DFT results

MoCS [Cmc21], Cl substituting for S, 1 in 12 / PBEsol / average DOS within approximately ±0.4 eV of the Fermi level: 0.239 states/eV per atom
orthorhombic Sc4In3N7 [Imm2, No. 44] / r²SCANh / calculated largest eigenvalue gap in the neighborhood of the Fermi level: 2.160 eV / calculated E_gap (HOMO-LUMO): 2.160 eV
monoclinic MgHg4Te5 [Cm, No. 8] / r2SCAN / cell length a: 15.35 Å / lattice constant b: 4.644 Å / cell length c: 11.33 Å
orthorhombic Mg6ZnGa [Fmmm, No. 69], indium atom occupying a magnesium lattice site (In_Mg) (next to 2 Ga, 8 Mg and 2 Zn), 1 in 24 / PBEsol (remark: doubtful: it relaxed to a cell whose proportions differ from the given one's by over 8%) / average DOS within approximately ±0.4 eV of the Fermi level: 0.393 states/eV per atom